First-principles data

crystal & symmetry & system & functional & result \\
\hline
SbSe$_2$ & C2/m, no. 12 & +2% biaxial strain in the (001) plane & HSE06+D3 & theoretical electronic band gap 1.24 eV \\
Os$_2$Fe$_4$GaSn & Amm2, no. 38 & +1.2% biaxial strain in the (010) plane & DFT-PBEsol & largest Os–ligand distance in the first coordination shell 2.837 Å; lattice strain perpendicular to the (010) planes -0.995 % \\
MgGa$_2$Se$_4$ & P$\bar{4}$2m, no. 111 & - & DFT-HSE06 & formation energy from the elements -0.91 eV per atom \\
CdMnSSe & Pmm2, no. 25 & - & PBE0 & total magnetic moment per atom 1.25 μB per atom \\